DFT results

Crystal	Space group	Case	Theory	Work function [eV]
SnNbSe₂(101̄1) slab	P6₃/mmc, No. 194	terminated by Sn over Se	r2SCAN	4.33
Ba₃Al₂Ge₂(0 0 1) slab	Immm, No. 71	terminated by Ba over Ge	r2SCAN	1.67